We ran PBEsol on In₂N₅Sc₂Y in R3m, rhombohedral (uniaxial ε_[0001] = +1.5%, ε_⊥ = 0) and found that its electron band mass is 0.34 m_e.

We ran rVV10 on C₁₀H₈Br₂F₂N₂Pd in P1̄, triclinic (under 1 GPa) (remark: doubtful) and found that its electron band mass is 1.69 m_e.

When C4H3Cl2NS in P21/c (at 6 GPa) is calculated with MS2, the electron band mass is 1.20 m_e.

When Cl₆LuNa₃ in R3, rhombohedral is calculated with SCAN, the electron band mass is 0.42 m_e.

We ran rVV10 on Br₂GeH₂ in C2/m, monoclinic and found that its electron band mass is 0.40 m_e.

When ordered Sn₀.₂₅Ge₀.₇₅O₂ in C2/m, monoclinic (under uniaxial strain of -2% in the [100] direction) is calculated with r2SCAN, the electron band mass is 0.24 m_e.

We ran LDA+U on Ge₈H₂₄N₆NiO₄ in P1̄, triclinic (remark: doubtful) and found that its electron band mass is 3.47 m_e.

When S₂Sb in C2/m, monoclinic ((001) plane strained biaxially by +1.5%) is calculated with r²SCAN+D3(BJ), the electron band mass is 0.73 m_e.

We ran r²SCAN+rVV10 on BaZrN2 in P4/nmm (+1.5% uniaxial strain along [001]) and found that its electron band mass is 0.32 m_e.

We ran PBEsol on GeLiRhZr in F4̄3m, cubic (remark: doubtful) and found that its electron band mass is 5.08 m_e.

We ran BLYP+D3(BJ) on Al₃Ga₃S₆Se₂Te in Cm, monoclinic ((001) plane strained biaxially by +1%) (remark: doubtful) and found that its electron band mass is 0.39 m_e.

When AsBrTe in P3m1, trigonal is calculated with rev-vdW-DF2 (remark: doubtful: two programs disagree under rev-vdW-DF2), the electron band mass is 0.22 m_e.

We ran rev-vdW-DF2 on MgZn5Se2Te4 in P3m1 and found that its electron band mass is 0.10 m_e.

We ran r²SCAN+D4 on C₂H₆Hg₂O₆S₂ in C2/c, monoclinic (under 6 GPa) and found that its electron band mass is 0.71 m_e.

We ran r2SCAN on F₆TaTl in R3̄m, rhombohedral (remark: doubtful) and found that its electron band mass is 5.22 m_e.

We ran MS0 on CdInGaGeN4 in I-4 (-2% uniaxial strain along [100]) and found that its electron band mass is 0.09 m_e.